Calculated properties

According to DFT-r2SCAN, monoclinic Ga₂InAs₂Sb (Cm) has a heat of formation of -0.29 eV per atom.
At the DFT-PBEsol level, hexagonal GaRh₃ (P6₃/mmc) shows a heat of formation of -0.29 eV per atom.
According to DFT-HSE06, tetragonal Al₃Os₄Si (P4/mmm) has a heat of formation of -0.50 eV per atom.
According to DFT-PBEsol, CaLaAu2As2 (P-3m1) has a heat of formation of -0.94 eV per atom.
According to DFT (LDA), VMoN2 (Amm2) (remark: doubtful: it includes the strain energy of another functional's geometry) has a heat of formation of -1.43 eV per atom.
At the DFT-r2SCAN level, La3SnO (Pm-3m) shows a heat of formation of -1.71 eV per atom.
According to DFT-PBEsol, AuAgSn (P4/nmm) has a heat of formation of -0.13 eV per atom.
At the TM level, Heusler InCu₂Lu (Fm-3m) shows a heat of formation of -0.32 eV per atom.
According to PET-OMat-S (machine-learned potential), monoclinic InCsI₂ (C2/c) has a heat of formation of -1.12 eV per atom.
At the DFT-PBEsol level, tetragonal Ba₂LiSbO (P4/mmm) shows a heat of formation of -1.58 eV per atom.
At the SevenNet-0 (machine-learned potential) level, orthorhombic VTiGe (Pmm2) (remark: doubtful: it relaxed to a cell whose proportions differ from the given one's by over 8%) shows a heat of formation of -0.45 eV per atom.
At the DFT-HSE06 level, pyrochlore Hf₂La₂O₇ (remark: doubtful: it includes the strain energy of another functional's geometry) shows a heat of formation of -3.69 eV per atom.
According to rMS-RPBEl, tetragonal WV₂Si₂ (P4/mbm) has a heat of formation of -0.38 eV per atom.
At the DFT-HSE06 level, tetragonal Zn₂PtY₃ (P4/mmm) shows a heat of formation of -0.72 eV per atom.
According to PET-OMat-S (machine-learned potential), orthorhombic MgGeAsP (I2₁2₁2₁) has a heat of formation of -0.29 eV per atom.
According to DFT-PBEsol, FeCu3Si6N6 (P-31m) has a heat of formation of 0.67 eV per atom.